Simulation summary

Hf4C3N in P4/mmm by rSCAN -> density of states within about 0.2 eV of the Fermi energy 0.164 states/eV per atom
orthorhombic CdCu2SiSe2Te2 in #42 by PBEsol0 -> calculated band gap E_g 1.8 eV
cubic IrNaRb2O6 in #225 by SevenNet-0 (machine-learned potential) -> ΔE_f -1.0 eV/atom
cubic MgO2 (magnesium peroxide) in #205, -0.5% biaxial strain parallel to (001) by MS-PBEl -> mean atomic volume 10 Å^3/atom
rhombohedral Si4Ge3Sn in #160 by DFT (LDA) -> mean atomic volume 22 Å^3/atom
orthorhombic Ag3Ru5 in #38, fixed Ru5Rh3 cell by DFT (r2SCAN) -> intrinsic resistivity at 300 K 52 micro-ohm cm
tetragonal AuPt5 in #123, external pressure of 5 GPa by DFT-PBEsol -> density of states within about 0.2 eV of the Fermi energy 1.455 states/eV per atom
PbGe3O8 in R-3 by DFT-PBEsol -> elastic Debye temperature θ_D 568.2 K
SrSb2SnO6 in R3 by HSE12 -> calculated band gap E_g 4.6 eV
Fr2K2OCl2 in I4/mmm by optPBE-vdW -> calculated minimum direct band gap 0.856 eV
triclinic HgMg5S2Se2Te2 in #1 by hybrid DFT (HSE06) -> calculated band gap E_g 2.2 eV
tetragonal Bi2Li2O2SSe in #99 by rVV10 -> electron effective mass 0.30 m_0